Computed values

| Formula | Space group | Case | Theory | Remark | Result |
|---|---|---|---|---|---|
| gas-phase dissociative electron attachment e⁻ + ZrF4(thf) → ZrF3(thf)⁻ + F | - | thf: tetrahydrofuran | B2GP-PLYP-D3(BJ)//ωB97X-D3(BJ) | not checked against measurements | 0 K thermochemical limit for the reaction 6.39 eV |
| the reaction Mo(OH)* → MoO* + H* on Si-terminated tetragonal MoSi2(112) | - | - | harmonic transition-state theory on optB88-vdW//rev-vdW-DF2 | the same calculation in rev-vdW-DF2 missed its lab check on barriers | log10 of the forward rate constant in s⁻¹ at 200 °C -0.8; log10 of the forward rate constant in s⁻¹ at 300 °C 1.5; log10 of the forward rate constant in s⁻¹ at 400 °C 3.1; 300 °C reverse rate constant per site at unit coverages, log10(k/s⁻¹) -1.4 |
| amorphous Si$_{3}$N$_{4}$ with 4.3×10¹⁴ cm⁻² NH$_{2}$ and 4.3×10¹⁴ cm⁻² NH | - | reaction Ru(dmbd)(CO)3 → Ru(dmbd)(CO)2* + CO (Ru(dmbd)(CO)3 = tricarbonyl(2,3-dimethylbutadiene)ruthenium) at a full inhibitor layer of acetic acid (bound by AcOH + NH2* → C2H3O2* + NH3; 4.3 per nm²), less one molecule per cell,, 1.16 nm² cell | rev-vdW-DF2//r2SCAN+rVV10 | not checked against measurements; its edge-sharing tetrahedra may be unusually reactive; one patch of a glass that a learned potential made; the slab has a lower form | energy change of reaction from isolated reactants to adsorbed products 0.67 eV |
| Pd(111)/w-Al$_{0.67}$Sc$_{0.33}$N(0001)/Pd(111) capacitor in short circuit | - | 8 cation planes thick, ordered alloy with zigzag chains of the rarer cation, fcc Pd strained to fit the film, abrupt single-domain model | LDA on r2SCAN+rVV10 geometries | not checked against measurements | internal electric field along the film normal (positive along the polarization) -1.4 MV/cm |
| a 2-atom Cu cluster on bare InP(110) | - | lowest form found, unreacted with the surface | PBEsol | the same calculation in r2SCAN+rVV10 missed its lab check; rests on an intact structure that is metastable against reacting with the surface | formation energy per atom with respect to bulk metal 0.89 eV; E$_{b}$/n relative to isolated gas-phase atoms (positive = bound) 3.19 eV |
| second transition state in the aqueous cleavage of the Hf-N bond of Hf(NH2)3-NHHf(NH2)3 (a cluster model of a nitrogen-rich nitride of Hf) by HF | - | 3 further explicit waters, etchant at 1 mol/L, a path on which the metal first binds the new group; at this point: Hf-N breaks | ωB97M-V/SMD//B3LYP-D4 | - | bond order (Wiberg) of the Hf–N linkage to the departing fragment 0.04; IAO atomic charge at the Hf centre 1.58 e; intrinsic atomic orbital (IAO) charge of the departing nitrogen -0.99 e |
| SiH2(NHtBu)2 adsorbed on bare Cu(111) | - | coverage 0.67 per nm², intact | vdW-DF2 | the same calculation in r2SCAN+rVV10 missed its lab check | E$_{ad}$ (negative values indicate attraction to the surface) -0.69 eV |
| O-deficient site (V_O) with 2 F added, close to the a-HfO$_{2}$/a-In$_{2}$O$_{3}$ interface | - | 0.6 Å into the amorphous In2O3 from interface 1 | HSE06 | one site in one model; this method missed its lab check | isotropic HFCC (17O) of the atom with the largest spin population, charge state +1 -59.0 MHz |
| bare Ru(0001) slab | - | reaction HfCp(OMe)3 → C8H13HfO3* + H* (by C-H scission; HfCp(OMe)3 = (cyclopentadienyl)trimethoxohafnium) at a full inhibitor layer of butanethiol (bound by BuSH → C4H9S* + ½ H2; 5.7 per nm²), less one molecule per cell,, 1.57 nm² cell, gas at 10 Pa | transition-state theory on optB88-vdW//r2SCAN+rVV10 | not checked against measurements; an unconfirmed saddle; with estimated vibrations | Arrhenius activation energy for reaction from the adsorbed state (250 °C) 1.41 eV; log10 of the rate constant from the adsorbed state in s⁻¹ at 250 °C -5.2; log10(k$_{rev}$/s⁻¹) at 250 °C 6.5; lg of the reactive collision probability at the surface at 250 °C -15.6 |
| wurtzite GaN | P6$_{3}$mc, #186 | hydrogen in an interstitial position, charge 0, spin 1/2, about C3v symmetry, nucleus: N with 4 Ga at 1.94 to 1.98 Å and 1 H at 2.14 Å, 2.14 Å from the atom with the most spin, mean of 3 alike | HSE06 | this charge is never the stable one | net p-electron spin within the atom's projector augmented-wave sphere 0.042 electrons |
| isolated neutral Cs–Re atom pair | - | lowest electronic state found, relative to the separate atoms | scalar-relativistic ωB97M-V | not checked against measurements | interaction potential at an internuclear distance of 0.9 Å 512.1 eV; interaction potential at an internuclear distance of 1 Å 326.6 eV; interaction potential at an internuclear distance of 1.1 Å 211.6 eV |
| diamond cubic Si | Fd-3m | Te on Si's site, charge +1, spin 1/2, about Td symmetry, nucleus: Si with 4 Si at 2.35 to 2.36 Å, 3.87 Å from the atom with the most spin, mean of 12 alike | HSE06 | probably depends on the cell's size; sensitive to the k-mesh | Voronoi spin population of the atom 0.008 electrons; net p-electron spin within the atom's projector augmented-wave sphere 0.001 electrons |
| SOCl$_{2}$ adsorbed on the α-quartz SiO$_{2}$ (0001) surface (9.7 geminal silanols nm⁻²) | - | coverage 0.70 per nm², intact | HSE06-D3//r2SCAN+rVV10 | the same calculation in r2SCAN+rVV10 missed its lab check | E$_{ad}$ (negative values indicate attraction to the surface) -0.38 eV |
| t-HfO$_{2}$ (101) slab in vacuum (P42/nmc, 3 cation layers) | - | indexed on a 3.6 × 3.6 × 5.2 Å cell, with 4 H2O taken up on each face per 45 Å² cell | HSE06 on r2SCAN+rVV10 geometries | not checked against measurements; it may have no barrier to the lower form; only metastable | E$_{rel}$ w.r.t. monoclinic P21/c bulk and H$_{2}$O(g) at 0 K 65.8 meV per cation |
| clean Si(001)-2×1 with a single Sn atom at the nearest non-bonded equivalent surface site | - | reaction PH3(g) → PH2* + H* (dissociative adsorption) at the two atoms of one dimer (bare Si and bare Si), 2.36 nm² cell | r2SCAN+rVV10 | - | TS distance between the P and Si atoms that become bonded 2.28 angstrom; TS distance between the H and Si atoms that become bonded 2.05 angstrom; R(P-H) in the transition-state geometry, bond broken 1.57 angstrom; lower bound on the size of the imaginary frequency along the reaction coordinate at the TS 920 cm⁻¹ |
| all-amorphous Al$_{2}$O$_{3}$-on-In$_{3}$GaZn$_{2}$O$_{8}$ stack | - | model's 13 In atoms bonded to six O in the amorphous In3GaZn2O8 in a stack | PBEsol on HSE06 geometries | atoms' shifts narrowly missed their lab check; one small model of the interface | average initial-state indium 3d core-level binding energy shift with respect to the mean line position within the amorphous In$_{3}$GaZn$_{2}$O$_{8}$ -0.09 eV; minimum initial-state ΔBE(In 3d) vs. mean line in the a-In$_{3}$GaZn$_{2}$O$_{8}$ interior -0.39 eV; maximum In 3d binding-energy shift in the initial-state approximation, referenced to the mean in the amorphous In$_{3}$GaZn$_{2}$O$_{8}$ interior 0.13 eV |